Compound & Symmetry & System & Method & Remark & Work function [eV] \\
\hline
Zn6Au2Pd & C2/m, monoclinic & (100) surface plane, 12.5 Å thin film & HSE & - & 4.13 \\
MoCu & P4/mmm & (110) surface, 3.6 Å film & DFT-LDA & - & 4.75 \\
Rh2Ga2Ge & P-3m1 & (10-10) surface, 3.6 Å film & r²SCAN & doubtful & 4.54 \\
Sc6SiSe5 & - & (010) film, about 12 Å thick ({110} on the underlying cubic axes), with Y for the outermost Sc & MS-PBEl & - & 2.43 \\
kotulskite (PdTe) & P63/mmc & (10-10) surface, 10.8 Å film & HSE & - & 4.93 \\
FeMoTi2 & P4/mmm, tetragonal & (110) surface plane, 8.5 Å thin film & GGA-PBEsol & - & 4.43 \\
SrMg4Ag2 & P42/mnm & (001) surface, 4.6 Å film & vdW-DF-C09 & doubtful & 2.93 \\
ZnCaGe & P63/mmc, hexagonal & (11-20) surface plane, 4.2 Å thin film & vdW-DF3-opt1 & - & 3.46 \\
perovskite RuCaO3 & - & (001) surface plane, 5.3 Å thin film & GGA-PBEsol & - & 4.18 \\
Al8Mo3 & C2/m, monoclinic & (100) surface plane, 9.0 Å thin film & HSEsol & - & 4.08 \\
GeBi2S2Te2 & R3m, rhombohedral & isolated sheet, 2-layer slab & rVV10 & doubtful & 4.10 \\
Pt2IrY3Mg3 & P-62m, hexagonal & (10-10) surface plane, 6.3 Å thin film & SG4 & - & 3.21 \\
Ni2Fe & Cmcm, orthorhombic & (001) surface plane, 5.2 Å thin film & HSE & doubtful: the cells may be in different spin or electronic states, so their differences needn't come from the stated change & 4.43 \\
Co6Ta2B & Fm-3m, cubic & (111) surface plane, 12.7 Å thin film & GGA-PBEsol & - & 5.23 \\
Sc5YP6 & C2/m, monoclinic & (010) surface plane, 11.3 Å thin film & vdW-DF & - & 4.01 \\
SnInSb & P63mc, hexagonal & (11-20) surface plane, 4.2 Å thin film & DFT-LDA & - & 4.46 \\
Nb2HfN & P4/nmm, tetragonal & (100) surface plane, 8.1 Å thin film & r²SCAN & - & 3.46 \\
Nb4NiInC2 & P-6m2 & (11-20) surface, 7.8 Å film & SG4 & - & 3.51 \\
Zr3S & Cmcm, orthorhombic & (010) surface plane, 5.0 Å thin film & r2SCAN+SOC & - & 3.89 \\
ScLaP & I4/mmm, tetragonal & (100) surface plane, 6.3 Å thin film & HSE & - & 2.96 \\
Zn6Pt3Sr2 & - & film, in (10-10) orientation,, thickness ≈ 13 Å, indices referred to the ordered cell, Ag substituted for the outermost Pt & GGA-PBEsol & - & 3.43 \\
Zr5Te4 & I4/m, tetragonal & (001) surface plane, 7.6 Å thin film & HISS & - & 3.60 \\
CoUAs2 & P4/nmm, tetragonal & (100) surface plane, 7.8 Å thin film & r²SCAN & - & 4.26 \\
Ag2Ba4O & P21/m, monoclinic & (010) surface plane, 11.7 Å thin film & r²SCAN & - & 2.27 \\
Fe4YGe2 & - & film, in (100) orientation,, around 7 angstroms thick, outermost germanium swapped out for tin & BEEF-vdW & - & 4.56 \\
AsSeCl & P3m1 & sheet, 3 layers & rSCAN & doubtful & 4.07 \\
Cu2Ag & I4/mmm, tetragonal & (101) surface plane, 10.6 Å thin film & r²SCAN & - & 4.39 \\
AuK2Cs3As2 & R-3m, rhombohedral & (11-20) surface plane, 8.9 Å thin film & N12 & doubtful & 1.92 \\
orthorhombic perovskite IrCaO3 & - & (001) surface plane, 10.5 Å thin film & GGA-PBEsol & - & 4.51 \\
Ti3N & R-3c, rhombohedral & (10-10) surface plane, 5.9 Å thin film & GGA-PBEsol & - & 3.30 \\
ZnSnTe2 & - & V_Sn^0 defect in a sheet, calculated in a cell of 36 atoms & r²SCAN & doubtful & 5.89 \\
Ga2Mg & I4/mmm, tetragonal & (110) surface plane, 4.3 Å thin film & GAM & - & 4.01 \\